Simulation summary

- Co1 Cu1 Pt1 (P4/nmm, #129): r²SCAN average Bader charge of Co 0.30 e, average Bader charge of Pt -0.49 e, average Bader charge of Cu 0.20 e
- Mg1 O6 Sb1 Sr2 (Fm-3m, #225): r²SCAN reflectance at 450 nm 5 %, reflectance at 550 nm 3 %, reflectance at 633 nm 1 %, reflectance at 650 nm 1 %
- Fe1 Ga1 Nb1 Ru1 (F-43m, #216): HSE calculated bandgap 0.0 eV
- Co1 Fe4 Pt1 Si2 (P-4m2, #115): r²SCAN with spin–orbit coupling MAE/V -0.86 MJ/m³, E_MAE -0.10 meV per magnetic atom, net spin magnetization 1.37 T
- La2 Mn1 Pd3 Sn4 (P-4m2, #115): r²SCAN density of states at the Fermi level 0.40 per eV per atom
- Ag2 Ge1 S4 Sn1 (Ama2, #40): r²SCAN ΔE_f -0.3 eV/atom
- As2 C2 Ta1 V3 (P3m1, #156): r²SCAN Bader volume averaged over Ta sites 12.1 Å³, Bader volume averaged over V sites 8.8 Å³, Bader volume averaged over C sites 11.4 Å³, Bader volume averaged over As sites 19.0 Å³
- Ca2CuRhN2 (Pmmm): r²SCAN Bader volume averaged over Ca sites 12.8 Å³, Bader volume averaged over Cu sites 17.7 Å³, Bader volume averaged over Rh sites 23.5 Å³, Bader volume averaged over N sites 14.0 Å³
- Ir2 La1 Ti1 Zr1 (I-4m2, #119): r²SCAN electron occupation of the 5d subshell per lanthanum atom 2.2, occupied La 5d band center relative to the Fermi level -2.23 eV, electron occupation of the 4f subshell per lanthanum atom 0.2, occupied La 4f band center relative to the Fermi level -1.98 eV, electron occupation of the 4d subshell per zirconium atom 3.1, occupied Zr 4d band center relative to the Fermi level -2.53 eV
- CsSrAsBr6 (P312): r²SCAN with spin–orbit coupling valence-band spin splitting 36 meV, VB spin-splitting coefficient α 0.14 eV Å, spin-orbit-induced spin splitting in the conduction band 120 meV
- Mn3 Sb1 Te3 (P63/m, #176): r²SCAN+rVV10 shortest Mn–Te bond length 2.70 Å, shortest Mn–Sb bond length 2.90 Å
- Ag1 Au1 La1 (P-6m2, #187): r²SCAN absorption cross section per unit volume of a small sphere in water from 400 to 700 nm 37 μm²/μm³, absorption cross section per unit volume of a small sphere in water from 700 to 1350 nm 3.9 μm²/μm³
- C16H17BrN2O4 (P-1, #2): r²SCAN+rVV10 V_zz(Br) 74.0 ×10²¹ V/m², (V_xx − V_yy)/V_zz at the Br site 0.05, Br quadrupolar coupling magnitude 553 MHz, highest pure quadrupole resonance frequency of bromine 276 MHz
- Se1 Ta1 Te1 (P21/m, #11): r²SCAN+rVV10 V_zz(Se) -2.74 ×10²¹ V/m², (V_xx − V_yy)/V_zz at the Se site 0.83
- KCuThSe3 (Cmcm): r²SCAN+rVV10 shifted to the HSE06 gap calculated absorption threshold measured from the band-gap energy 0.45 eV, energy at which direct absorption first reaches 10 per micrometre 3.51 eV, direct absorption coefficient at 589 nm 0.00 per μm, photovoltaic efficiency limit of a 0.5 μm film from direct optical transitions 5.3 %
- Cr3 Cu1 Pd12 (P4/mmm, #123): r²SCAN elastic stiffness C11 213 GPa, elastic stiffness C12 148 GPa, elastic stiffness C13 150 GPa, elastic stiffness C33 210 GPa, elastic stiffness C44 82.2 GPa, elastic stiffness C66 75.5 GPa
- Bi1 Cu1 S3 (Pnma, #62): r²SCAN G 21.4 GPa, Young modulus 54.8 GPa, lateral contraction ratio ν 0.28, ρ 5.40 g/cc, bulk modulus of elasticity 38.9 GPa, universal elastic anisotropy index 1.5
- Hf1 Zn2 Zr1 (P4/mmm, #123): r²SCAN ΔE_f -0.3 eV/atom
- Am1 O8 P2 V1 (C2/m, #12): r²SCAN+U shortest P–O bond length 1.51 Å, shortest V–O bond length 1.92 Å, shortest Am–O bond length 2.42 Å
- N4 Th2 Ti1 (Cmce, #64): r²SCAN with spin–orbit coupling valence-band spin splitting 0.00 meV, VB spin-splitting coefficient α 0.00 eV Å, spin-orbit-induced spin splitting in the conduction band 0.00 meV, spin-splitting coefficient α_CB 0.00 eV Å
- Ag1 Co1 F6 Sc1 (P-31c, #163): r²SCAN+U elastic stiffness C11 105 GPa, elastic stiffness C12 66.1 GPa, elastic stiffness C13 40.0 GPa, elastic stiffness C33 42.8 GPa, elastic stiffness C44 13.8 GPa, elastic stiffness C15 4.8 GPa
- C11H10O5 (P21, #4): r²SCAN+rVV10 calculated direct band gap 3.47 eV
- La1 Mn2 Si1 (R3m, #160): r²SCAN with spin–orbit coupling MAE/V 1.23 MJ/m³, E_MAE 0.32 meV per magnetic atom
- LaInCl4 (Pnma): r²SCAN+rVV10 ΔE_f -2.2 eV/atom